Calculated properties

When LuIr2Ge in I4_1/amd, no. 141 is calculated with DFT-PBE, the E_f is -0.70 eV atom⁻¹. We ran DFT-r2SCAN on HoSeF in P4/nmm and found that its E_f is -3.18 eV atom⁻¹. When Ti6InSb in Pm-3 is calculated with DFT-PBE, the E_f is -0.25 eV atom⁻¹. We ran DFT-r2SCAN on ZnP2O6 in Aea2, no. 41 and found that its E_f is -2.19 eV atom⁻¹. Experimentally, ZnP2O6 (phase not stated) has a formation enthalpy of -497.9 kcal/mol (single crystal, 298.15 K). We ran r2SCAN+rVV10 on K3LuI6 in C2, no. 5 and found that its E_f is -1.60 eV atom⁻¹. When YV4Fe8 in I4/mmm, no. 139 is calculated with DFT-r2SCAN, the E_f is -0.04 eV atom⁻¹. We ran DFT-r2SCAN on Mn2BeP2 in Ibam and found that its E_f is -0.42 eV atom⁻¹. When AcMnGe in P6_3/mmc, no. 194 is calculated with DFT-r2SCAN, the E_f is -0.55 eV atom⁻¹. We ran DFT-r2SCAN on TiV3Al2C2 in P3m1, no. 156 and found that its E_f is -0.64 eV atom⁻¹. When RbInSn2 in P2_12_12_1, no. 19 is calculated with DFT-r2SCAN, the E_f is -0.25 eV atom⁻¹. We ran DFT-r2SCAN on PaGa2 in I4_1/amd, no. 141 and found that its E_f is -0.39 eV atom⁻¹. We ran DFT-PBE on rock-salt NaF in Fm-3m, no. 225 and found that its E_f is -2.71 eV atom⁻¹. When it is measured, the formation enthalpy is -136.3 kcal/mol (NaCl structure, 298 K). When AlVMoO7 in Pnma, no. 62 is calculated with DFT-r2SCAN, the E_f is -2.54 eV atom⁻¹. When Lu2Pt3Sn3 in P6_3/mcm, no. 193 is calculated with DFT-r2SCAN, the E_f is -0.88 eV atom⁻¹. We ran DFT-r2SCAN on Sr2Pb in Pnma and found that its E_f is -0.72 eV atom⁻¹. When Nd5GaSb3 in P6_3/mcm, no. 193 is calculated with DFT-r2SCAN, the E_f is -1.11 eV atom⁻¹. When Be4UN4 in P-3m1, no. 164 is calculated with DFT-r2SCAN, the E_f is -1.00 eV atom⁻¹. We ran r2SCAN+U on BaFeO3 in I4/mcm, no. 140 and found that its E_f is -2.16 eV atom⁻¹. We ran DFT-r2SCAN on Ni3Al3Si4 in I4mm, no. 107 and found that its E_f is -0.27 eV atom⁻¹. We ran DFT-r2SCAN on LiPaF6 in Fm-3m and found that its E_f is -3.82 eV atom⁻¹. When EuMgSc2O5 in Cmcm, no. 63 is calculated with DFT-PBE, the E_f is -3.16 eV atom⁻¹. When Co12Pt3In in Im-3m is calculated with DFT-r2SCAN, the E_f is 0.00 eV atom⁻¹. We ran DFT-r2SCAN on PtSbSe in P2_13, no. 198 and found that its E_f is -0.47 eV atom⁻¹. We ran DFT-r2SCAN on CaGa2N2 in R-3m and found that its E_f is -0.76 eV atom⁻¹. When GdURu6C2 in Fm-3m, no. 225 is calculated with DFT-r2SCAN, the E_f is -0.21 eV atom⁻¹. When YPt2Al in P63/mmc is calculated with DFT-r2SCAN, the E_f is -1.26 eV atom⁻¹. We ran DFT-PBE on VMoC2 in P63/mmc and found that its E_f is -0.22 eV atom⁻¹. We ran r2SCAN+rVV10 on LiInCl2 in I4/mcm and found that its E_f is -1.51 eV atom⁻¹. When PrPdSb2 in P4/nmm is calculated with r2SCAN+rVV10, the E_f is -0.95 eV atom⁻¹. When YbP2O4Cl in Pmmm, no. 47 is calculated with DFT-r2SCAN, the E_f is -2.22 eV atom⁻¹. We ran DFT-r2SCAN on TmMg5In3 in Amm2, no. 38 and found that its E_f is -0.22 eV atom⁻¹. We ran r2SCAN+U on RbCoFeF7 in Pc, no. 7 and found that its E_f is -2.56 eV atom⁻¹.